Calculated properties

compound	symmetry	case	functional	result
SrNiTeO6	P312, no. 149	biaxially strained by +1.2% in the (0001) plane	PBEsol+U	average electronic part of the relative permittivity 5.421; mean long-wavelength refractive index 2.328
NaRb2TlF6 (sodium rubidium thallium fluoride)	R-3, no. 148	-	DFT-PBEsol	average electronic part of the relative permittivity 2.308; mean long-wavelength refractive index 1.519; optical anisotropy Δn (ne − no) -0.004